With HSE06 ΔSCF on r²SCAN geometries, we obtain for a Ga atom (neighbours O at 1.87, 1.90 and 1.92 Å; H at 1.53 Å; nearest metal Ga at 2.96 Å; 1.53 Å from the defect) at an O vacancy holding one H (charge -1; as H on metal; the missing O was bonded to 3 Ga; nearest metals Ga at 1.9 Å, Ga at 2.4 Å, Ga at 2.5 Å, Ga at 2.7 Å and Zn at 3.4 Å) in amorphous InGaZnO4 (cooled at 3 K/ps) (remark: not checked against measurements; a learned potential made the glass; it may ionize in a larger cell; metals trap two of the electrons, and in HSE06 such forms are almost never as stable as charge +1; without the cell's charged background, about 0.2 eV higher per unit of positive charge) a Ga 2p core-level binding energy shift relative to the Ga average in the defect-free film of 0.08 eV.